First-principles data

* AgAl2S4 (P-42m), +1% biaxial strain in the (001) plane: HSE06 hybrid DFT computed bandgap 0.00 eV